Calculated properties

Calculations on PbSiSe3 (R3m) with rev-vdW-DF2 yield a ΔHf of -0.25 eV per atom.
With LDA, we obtain for As4 Br1 K1 O6 (P6/mmm) (remark: doubtful: it includes the strain energy of another functional's geometry) a ΔHf of -1.40 eV per atom.
Calculations on FeCoPd (P3m1) with LDA (remark: doubtful: it includes the strain energy of another functional's geometry) yield a ΔHf of 0.13 eV per atom.
Calculations on Mo2Pd2NiSi4 (P3m1) with PBEsol yield a ΔHf of -0.09 eV per atom.
Calculations on La6CoHg22 (Fm-3m) with PBE yield a ΔHf of -0.25 eV per atom.
With PBE, we obtain for Ga1 In1 O6 Sn2 (R3) (remark: doubtful: it includes the strain energy of another functional's geometry) a ΔHf of -1.32 eV per atom.
Calculations on lead titanate (PbTiO₃) (R32) with PBE yield a ΔHf of -2.18 eV per atom. In the lab, PbTiO3 (macedonite, P4mm) shows a formation enthalpy of -1198.7 kJ/mol (298.15 K).
With r2SCAN, we obtain for Al1 Cu2 Ni2 (R-3m) (remark: doubtful: it includes the strain energy of another functional's geometry) a ΔHf of -0.12 eV per atom.
Calculations on Mn2AgZn (P4/mmm) with PET-OMat-S (machine-learned potential) (remark: not the ground state) yield a ΔHf of 0.18 eV per atom.
With LDA, we obtain for Nb2Te3Se (P3m1) (remark: doubtful: it includes the strain energy of another functional's geometry) a ΔHf of -0.57 eV per atom.
With PBE, we obtain for O6 Pb2 Ru1 Zr1 (P4/mmm) (remark: doubtful: it includes the strain energy of another functional's geometry) a ΔHf of -1.68 eV per atom.
Calculations on Al2 B2 N3 Sb1 (Pmm2) with LDA (remark: doubtful: it includes the strain energy of another functional's geometry) yield a ΔHf of -0.09 eV per atom.
With LDA, we obtain for F4 Ga1 Na1 (R-3m) a ΔHf of -2.78 eV per atom.
Calculations on B1 Cl1 N2 Zr1 (I-4m2) with PET-MAD-S 1.6 (machine-learned potential) yield a ΔHf of -1.38 eV per atom.
With PBE, we obtain for B4 In1 Sb5 (R3m) a ΔHf of 0.42 eV per atom.
With PBE+D3, we obtain for InGaAs2 (P1) (remark: doubtful: it includes the strain energy of another functional's geometry) a ΔHf of -0.28 eV per atom.
Calculations on AlB3N3P (Pmm2) with PET-MAD-S 1.6 (machine-learned potential) (remark: doubtful: it includes the strain energy of another functional's geometry) yield a ΔHf of -0.31 eV per atom.
With MACE-MPA-0 (machine-learned potential), we obtain for Ag10 Cu2 Sb1 Sn3 (Pm) a ΔHf of 0.02 eV per atom.
With rSCAN, we obtain for HfV2TiSi4 (R3m) (remark: doubtful: it includes the strain energy of another functional's geometry) a ΔHf of -0.33 eV per atom.
Calculations on Al5 Ga1 N6 (P3m1) with PET-OMat-S (machine-learned potential) yield a ΔHf of -1.30 eV per atom.
Calculations on Au1 B3 P3 (Pm) with PBE yield a ΔHf of 0.15 eV per atom.
Calculations on Ag1 Ni1 Zr2 (P4/mmm) with r2SCAN (remark: doubtful: it includes the strain energy of another functional's geometry) yield a ΔHf of -0.14 eV per atom.
Calculations on TaZrC2 (P4/nmm) with PBEsol yield a ΔHf of -0.81 eV per atom.
With LDA, we obtain for Bi1 Ca2 Nb1 O6 (P4/mmm) (remark: doubtful: it includes the strain energy of another functional's geometry) a ΔHf of -2.42 eV per atom.